PBE run on PbZnTe2 (R3m) finished: formation energy = -0.31 eV per atom
LDA run on Mn6GaCuN2 (Fm-3m) finished: formation energy = -0.37 eV per atom
PBE run on Ta2Nb4AsP5 (Cm) finished: formation energy = -0.96 eV per atom
MACE-MPA-0 (machine-learned potential) run on CuGeO2 (P4/nmm) (remark: doubtful: it includes the strain energy of another functional's geometry) finished: formation energy = -0.87 eV per atom
TPSS run on BaCuGaP2 (I-4m2) finished: formation energy = -0.61 eV per atom
LAK run on Zr10AlGaSn6 (P-31m) (remark: doubtful: it includes the strain energy of another functional's geometry) finished: formation energy = -0.58 eV per atom
PBEsol run on ZrNb3O8 (Cm) finished: formation energy = -2.71 eV per atom
MACE-MPA-0+D3(BJ) (machine-learned potential) run on Bi3SbSe6, two-dimensional crystal finished: formation energy = -0.35 eV per atom
MACE-MPA-0 (machine-learned potential) run on Sr-122 (SrFe2As2) (I4/mmm) finished: formation energy = -0.54 eV per atom
LDA run on octalithium stannate (Li8SnO6) (P63cm) finished: formation energy = -2.07 eV per atom
MACE-MPA-0 (machine-learned potential) run on Au3Ag3Sn2 (Pmm2) finished: formation energy = -0.06 eV per atom
PBE run on BaSrHfTiO6 (P4/nmm) (remark: doubtful: it includes the strain energy of another functional's geometry) finished: formation energy = -3.22 eV per atom
PBE run on In4P2AsSb (Cm) finished: formation energy = -0.18 eV per atom
LDA run on CsHgBr3 (P63mc) (remark: doubtful: it includes the strain energy of another functional's geometry) finished: formation energy = -1.30 eV per atom
MACE-MPA-0 (machine-learned potential) run on β-K2CO3 (C2/c) finished: formation energy = -1.93 eV per atom; vs measured: K2CO3 (P21/c): formation enthalpy = -1150.2 kJ/mol (powder, 298.15 K, solution calorimetry)
PET-MAD-S 1.6+D3(BJ) (machine-learned potential) run on HgMgSeTe (R3m) finished: formation energy = -0.74 eV per atom
LDA run on cesium lead tribromide (CsPbBr3) (Amm2) (remark: doubtful: it includes the strain energy of another functional's geometry) finished: formation energy = -1.53 eV per atom
PET-OMat-S (machine-learned potential) run on Hg6SSe2Te3 (P3m1) finished: formation energy = -0.14 eV per atom
PBE+U run on TiFeRuO5 (P-1) finished: formation energy = -2.08 eV per atom
PBE run on Nd3Ni2Sn7 (Cmmm) finished: formation energy = -0.57 eV per atom
vdW-DF-C09 run on InGa7P5As3 (Cm) finished: formation energy = -0.32 eV per atom
PBE run on Sn2SeTe (R-3m) finished: formation energy = -0.39 eV per atom
WC run on VMoGeSi3 (Amm2) finished: formation energy = -0.42 eV per atom
rev-vdW-DF2 run on SnGe3Se2Te2 (Pm) finished: formation energy = -0.20 eV per atom